Calculations on La5AuIn2 [I4/mcm] (gap: HSE06) with r2SCAN, with independent particles yield an absorber thickness for OD = 3 at λ = 193 nm of 55 nm, a film RI at 193 nm of 1.04 and an imaginary refractive index k of the film at 193 nm of 2.05.
Calculations on the Y3AuO(001) surface [Cmcm] with r2SCAN+rVV10 yield a surface energy per unit area of 1.3 J/m2.
With HSE06 hybrid DFT, we obtain for Cu2Te3 [C2/m] a computed band gap of 0.0 eV.
With DFT (PBEsol), we obtain for KBi2 [Fd-3m] a ρ_el-ph (T = 300 K, lowest-resistivity direction) of 26.85 μΩ-cm, a ratio of the largest to the smallest principal resistivity of 1.00, a phonon-limited electrical resistivity at 77 K from the Ziman formula of 6.38 μΩ-cm, a relative temperature coefficient of the electron-phonon resistivity, d(ln ρ)/dT, at 300 K of 0.337 % per K, an electron mean free time in the Drude model at 300 K of 4.4 fs and an unscreened plasma energy ħω_p calculated with the PBEsol functional of 6.40 eV.
Calculations on Li2NiGa [F-43m] (compare: mixture) with LDA against the same mixture relaxed again yield an E(compound) − E(competing-phase mixture) in DFT-LDA of -6 meV per atom.
With r2SCAN meta-GGA, we obtain for the CaCuSi2(111) surface [Cmcm] an electron work function of 3.6 eV.
Calculations on the Mn4Fe3Al(112) surface [Immm] with r2SCAN meta-GGA yield a surface energy per unit area of 2.2 J/m2.
With r2SCAN+rVV10, we obtain for Ba2LaBiO6 [C2/m] a ρ_calc of 7.08 g/cm^3, an energy above the lowest-energy combination of other phases of -66 meV per atom and an atomisation energy per atom of 5.50 eV/atom.
Calculations on corundum-type Rh2O3 with r2SCAN meta-GGA yield a shear modulus of elasticity of 112 GPa and an E-modulus of 293 GPa.
With HSE06 hybrid DFT, we obtain for PrGeO [R-3m] (remark: 4f levels left out) a computed smallest direct gap of 1.36 eV and a bandgap calculated with spin–orbit coupling (SOC) of 0.99 eV.
Calculations on AgZn2GaS4 [I-42m] with r2SCAN+rVV10 yield a shear modulus of elasticity of 27 GPa and an E-modulus of 74 GPa.
Calculations on antifluorite Rb2S [Fm-3m] with r2SCAN meta-GGA yield a computed band gap of 2.4 eV.
With r2SCAN meta-GGA, we obtain for MgCdSe2 [Pna21] a computed smallest direct gap of 2.19 eV.
Calculations on CdInPS [R3m] with AMSET without the carriers' screening of phonons (r2SCAN's bands fitted to HSE06's, with spin-orbit coupling) yield a hole mobility at 600 K (AMSET) of 23 cm² V⁻¹ s⁻¹, a peak thermoelectric power factor (PF) for holes calculated with AMSET at 600 K of 13.6 μW/(cm K²), an AMSET thermopower at 600 K for 10¹⁹ cm⁻³ hole doping of 386 uV/K, a dimensionless figure of merit at 600 K, optimized over hole concentration, for an assumed phonon thermal conductivity of 0.49, a μ_h (AMSET, 600 K, second-best axis) of 32 cm² V⁻¹ s⁻¹ and a 1/τ_POP (holes, pure crystal, 600 K) of 115.2 per ps.
With r2SCAN meta-GGA, we obtain for Zr3CdO [Cmcm] a bulk modulus of 131 GPa.
Experiment gives Se (P3121) a density of 4.8 g/cm³ (hexagonal-rhombohedral, gray) and a cohesive energy of 217 kJ/mol (0 K). With r2SCAN+rVV10, we obtain for trigonal Se [P3121] a ρ_calc of 4.86 g/cm^3, an energy above the lowest-energy combination of other phases of 0 meV per atom and an atomisation energy per atom of 2.69 eV/atom.